Formula & System & Theory & Remark & Result \\
\hline
(0001)-oriented ruthenium with 5.3 × 10¹⁴ chlorine atoms/cm² added to its bare surface & recoil ejection of RuCl from the surface, kick along the outward normal to the group fragment of 1 Ru and 1 Cl as a whole with ligands that it shared with its neighbours, which has 9 Ru-Ru and 2 Cl-Ru bonds to the surface and whose Ru lies 1.96 Å below the highest atom, 0.76 nm² cell at 0 K & r2SCAN molecular dynamics & this method missed its lab check on differences between elements' cohesive energies; the threshold for a recoil of one of its atoms alone could be quite different & threshold recoil energy 9.08 eV; threshold recoil energy / frozen-atom removal energy 1.07 \\
rearranged form of fluorinated monoclinic HfO2(-111), with F, then modified (O replaced by 2 F: 4.6 per nm²) & recoil ejection of HfF4 from the surface, HfF4 incl. shared ligands, outward surface-normal kick, 2 Hf-F, 2 F-Hf surface bonds, Hf 1.26 Å below the top atom, 1.31 nm² cell, 0 K & r2SCAN molecular dynamics & not checked against measurements; may be off, as the trajectory didn't conserve energy well; the threshold for a recoil of one of its atoms alone could be quite different & threshold recoil energy 4.23 eV; threshold recoil energy / frozen-atom removal energy 0.72 \\
H-terminated Si(111) (one H per surface Si) after addition of 1.7 HF per nm² & recoil ejection of Si(SiH)F2 from the surface, recoil group: whole Si(SiH)F2, direction: outward normal, Si-Si bonds to surface: 3, depth of group's Si below highest atom: 2.98 Å, cell: 1.15 nm², temperature: 0 K & r2SCAN molecular dynamics & this method missed its lab check on differences between elements' cohesive energies; a weaker kick already tears the group apart; the threshold for a recoil of one of its atoms alone could be quite different & recoil energy threshold for removal of Si as SiF2(SiH) 24.3 eV; threshold recoil energy / frozen-atom removal energy 3.41 \\
(110)-oriented molybdenum with 28.6 × 10¹⁴ hydrogen atoms/cm² added to its bare surface & recoil ejection of MoH2 from the surface, MoH2 kicked collectively along the outward normal, 6 Mo–Mo + 5 Mo–H bonds to the surface, Mo depth 1.59 Å below the top atom, cell area 0.84 nm², 0 K & r2SCAN molecular dynamics & this method missed its lab check on differences between elements' cohesive energies; may be off, as the trajectory didn't conserve energy well & recoil energy threshold for removal of Mo as MoH4 6.47 eV \\
2×1 reconstructed Si0.5Ge0.5(100) surface, each dimer atom bearing one H, with O added at a density of 0.8 per square nanometre & recoil ejection of SiHO from the surface, kick along the outward normal to the group SiHO as a whole with ligands that it shared with its neighbours, which has 1 Si-Si, 1 Si-Ge and 1 O-Si bonds to the surface and whose Si lies 1.38 Å below the highest atom, 1.22 nm² cell at 0 K & r2SCAN molecular dynamics & not checked against measurements; the threshold for a recoil of one of its atoms alone could be quite different & threshold recoil energy 10.3 eV; threshold recoil energy / frozen-atom removal energy 1.40 \\
monolayer of MoS2, then modified (S replaced by 2 O: 2.9 per nm²) & recoil ejection of SO from the surface, COM kick to SO along the outward normal, 2 S-O bonds to slab, group's S at depth 0.87 Å from topmost atom, A_cell = 1.40 nm², T = 0 K & r2SCAN molecular dynamics & not checked against measurements; may be off, as the trajectory didn't conserve energy well; the threshold for a recoil of one of its atoms alone could be quite different & recoil energy threshold for removal of S as SO2 2.41 eV \\
surface obtained by adding 1.4 Cl atoms per nm² to the bare (100) face of TiN & recoil ejection of TiCl from the surface, COM kick to TiCl along the outward normal, 5 Ti-N bonds to slab, group's Ti at depth 2.35 Å from topmost atom, A_cell = 0.71 nm², T = 0 K & r2SCAN molecular dynamics & not checked against measurements; the threshold for a recoil of one of its atoms alone could be quite different & threshold recoil energy 8.51 eV; threshold recoil energy / frozen-atom removal energy 1.03 \\
p(2×2)-reconstructed Ge(100) slab (initially adsorbate-free, tilted dimers) with F added at a surface density of 7.8 nm⁻² & recoil ejection of F from the surface, 1.28 nm² slab at 0 K, outermost F launched along the outward normal, 1 bond to substrate Ge & r2SCAN molecular dynamics & this method missed its lab check on differences between elements' cohesive energies & threshold recoil energy 5.34 eV; threshold recoil energy / frozen-atom removal energy 1.08 \\
AlN(0001) with three F for every four top Al atoms & recoil ejection of AlF2 from the surface, outward-normal kick to the whole AlF2 group incl. shared ligands, 3 Al-N and 2 F-Al bonds to the surface, Al 1.69 Å below the highest atom, 1.00 nm² cell, 0 K & r2SCAN molecular dynamics & not checked against measurements; the threshold for a recoil of one of its atoms alone could be quite different & threshold recoil energy 18.6 eV; threshold recoil energy / frozen-atom removal energy 1.34 \\
bare InP(110) & recoil ejection of In from the surface, kick 25° from the outward normal at a random open azimuth to the In atom, which has 3 In-P bonds to the surface and lies 0.64 Å below the highest atom, 1.47 nm² cell at 0 K & r2SCAN molecular dynamics & not checked against measurements & threshold recoil energy 6.60 eV; threshold recoil energy / frozen-atom removal energy 1.11 \\
initially bare W(110), then modified (added H: 28.3 per nm²) & recoil ejection of WH from the surface, kick along the outward normal to the group WH as a whole, which has 10 W-W and 4 W-H bonds to the surface and whose W lies 1.73 Å below the highest atom, 0.85 nm² cell at 0 K & r2SCAN molecular dynamics & this method missed its lab check on differences between elements' cohesive energies; it probably has to squeeze past another atom & recoil energy threshold for removal of W as WH4 11.0 eV \\